Simulation summary

Within SevenNet-0 (machine-learned potential), AgAu3O4 (P1, triclinic) is found to have a ΔHf of -0.1 eV atom⁻¹. HgGe3C2 (P3m1, trigonal) was studied in SG4, where its ΔHf equals 0.9 eV atom⁻¹. Within r2SCAN meta-GGA, GdYO4 (C2/m, monoclinic) (ordered C2/m structure with 64% unlike-atom pairs) (remark: doubtful: it includes the strain energy of another functional's geometry) is found to have a ΔHf of -3.2 eV atom⁻¹. Within MACE-MPA-0 (machine-learned potential), AgPbI3 (Cmcm) is found to have a ΔHf of -0.5 eV atom⁻¹. Within r2SCAN meta-GGA, Zr2SnS4Te2 (Cm, monoclinic) (remark: doubtful: it includes the strain energy of another functional's geometry) is found to have a ΔHf of -1.1 eV atom⁻¹. Within r2SCAN+D3(BJ), PdGeSe4 (P2/m, monoclinic) is found to have a ΔHf of -0.3 eV atom⁻¹. RbTiSe2 (C2/c, monoclinic) was studied in r2SCAN meta-GGA, where its ΔHf equals -1.4 eV atom⁻¹. La2GdAg (I4/mmm, tetragonal) was studied in PET-OMat-S (machine-learned potential), where its ΔHf equals -0.1 eV atom⁻¹. Rb2NaFeBr6 (Fm-3m) was studied in DFT (PBEsol) (remark: not the ground state), where its ΔHf equals -1.3 eV atom⁻¹. Sc2ZnAl (P4/mmm, tetragonal) was studied in RPA@r2SCAN, where its ΔHf equals -0.4 eV atom⁻¹. Within r2SCAN meta-GGA, CuInGaTe4 (P222) is found to have a ΔHf of -0.3 eV atom⁻¹. AgCu (P4/mmm) was studied in mBEEF, where its ΔHf equals 0.1 eV atom⁻¹.